First-principles data

Ba<sub>4</sub>Zr<sub>4</sub>O<sub>11</sub> (#38) by WC (remark: doubtful: it includes the strain energy of another functional's geometry) => heat of formation -3.35 eV atom⁻¹
SnGe<sub>3</sub>C<sub>10</sub> (#160) by BLYP (remark: doubtful: it includes the strain energy of another functional's geometry) => heat of formation 0.86 eV atom⁻¹
K<sub>5</sub>AgO<sub>2</sub>Po (#123) by DFT-HSE06 => heat of formation -0.98 eV atom⁻¹
MgGeIn2Ga2O8 (Cm) by DFT-r2SCAN => heat of formation -1.89 eV atom⁻¹
SrFeSn2Ge (I4mm) by r2SCAN+rVV10 => heat of formation -0.23 eV atom⁻¹
In2AlSb2As (P3m1) by DFT-PBEsol => heat of formation -0.12 eV atom⁻¹
RuCu<sub>3</sub>Ni<sub>5</sub> (#119) by DFT-r2SCAN => heat of formation 0.63 eV atom⁻¹
InGa<sub>5</sub>N<sub>3</sub>As<sub>3</sub> (#25) by DFT-HSE06 (remark: doubtful: it includes the strain energy of another functional's geometry) => heat of formation -0.23 eV atom⁻¹
Nb<sub>5</sub>MoCo<sub>4</sub> (#123) by MACE-MPA-0 (machine-learned potential) => heat of formation -0.03 eV atom⁻¹
IrNiAg<sub>3</sub>Pt<sub>2</sub> (#8) by DFT-PBEsol => heat of formation 0.22 eV atom⁻¹
Fe<sub>5</sub>PtPdNi (#74) by GAM (remark: doubtful: it includes the strain energy of another functional's geometry) => heat of formation -0.02 eV atom⁻¹
RbK4AgAs2 (R-3m) by DFT-r2SCAN => heat of formation -0.48 eV atom⁻¹